transition-state theory on ωB97M-V//r2SCAN+rVV10 predicts that ZrCl4 adsorbed on a full inhibitor layer of (dimethylamino)trimethylsilane (bound by SiMe3(NMe2) + H* → SiC3H9* + C2H7N; 2.5 per nm²) on amorphous HfO2 with 6.7 OH per nm² (1.19 nm² cell) (remark: not checked against measurements; one patch of a glass that a learned potential made; with estimated vibrations) has an Arrhenius activation energy Ea,des for desorption of the intact molecule, T = 250 °C of 1.54 eV, a log10[k_des,mol (s⁻¹)] at 150 °C of 0.7, a log10[k_des,mol (s⁻¹)] at 250 °C of 4.2 and a log10[k_des,mol (s⁻¹)] at 350 °C of 6.6.